DFT results

compound & space group & system & method & result \\
\hline
CoAg & P-6m2 & -3% biaxial strain in the (11-20) plane, other dimensions held & EAM (force field) & energy relative to the unstrained structure 26.36 meV atom⁻¹; mean in-plane stress σ_∥ (positive = tensile) -10.50 GPa \\
CrLiS2 & C2/m, monoclinic & (001)-plane biaxial strain: +1.6% & MACE-MPA-0 (machine-learned potential) & energy relative to the unstrained structure 4.686 meV atom⁻¹; mean in-plane stress σ_∥ (positive = tensile) 2.920 GPa \\
Ga2SeS & - & 2D sheet, +1.5% equibiaxial in-plane strain & PET-OMAD-S (machine-learned potential) & energy relative to the unstrained structure 3.711 meV atom⁻¹; avg. in-plane σ_2D (tension > 0) 1.323 N/m \\
ZrO2 & Pca21 & -0.5% biaxial strain in the (001) plane & rigid-ion Morse (force field) & energy relative to the unstrained structure 1.116 meV atom⁻¹; mean in-plane stress σ_∥ (positive = tensile) -3.171 GPa \\